DFT results

With r2SCAN, we obtain for LaNiP (I4₁md, No. 109) an elastic modulus c11 of 187 GPa, an elastic modulus c12 of 63.7 GPa, an elastic modulus c13 of 80.3 GPa, an elastic modulus c33 of 189 GPa, an elastic modulus c44 of 49.0 GPa and an elastic modulus c66 of 52.4 GPa.
With r2SCAN, we obtain for CN (Pnnm, No. 58) an elastic modulus c44 of 297 GPa, an elastic modulus c55 of 465 GPa and an elastic modulus c66 of 403 GPa.
With r2SCAN, we obtain for Tl2Au4S3 (Pmmn) an elastic modulus c44 of 13.4 GPa, an elastic modulus c55 of 7.3 GPa and an elastic modulus c66 of 7.4 GPa.
With r2SCAN, we obtain for Ca₂BiScO₆ (P2₁/c, No. 14) an elastic modulus c44 of 86.3 GPa, an elastic modulus c55 of 70.2 GPa, an elastic modulus c66 of 84.0 GPa, an elastic modulus c15 of -0.4 GPa, an elastic modulus c25 of 1.1 GPa and an elastic modulus c35 of 0.9 GPa.
Calculations on Ba₃Cr₂O₇ (P1̄, No. 2) with r²SCAN+U yield an elastic modulus c45 of 0.1 GPa, an elastic modulus c46 of -0.5 GPa and an elastic modulus c56 of 1.6 GPa.
With r2SCAN, we obtain for Sc₃MnPd₂ (Pmmm, No. 47) an elastic modulus c11 of 142 GPa, an elastic modulus c12 of 68.2 GPa, an elastic modulus c13 of 75.4 GPa, an elastic modulus c22 of 152 GPa, an elastic modulus c23 of 67.4 GPa and an elastic modulus c33 of 134 GPa.
Calculations on Cu2InO4 (I41/a) with r2SCAN yield an elastic modulus c16 of 19.9 GPa.
With r²SCAN+rVV10, we obtain for K2CeAg2Se4 (C2/m) an elastic modulus c11 of 71.4 GPa, an elastic modulus c12 of 19.4 GPa, an elastic modulus c13 of 21.5 GPa, an elastic modulus c22 of 74.4 GPa, an elastic modulus c23 of 21.2 GPa and an elastic modulus c33 of 52.6 GPa.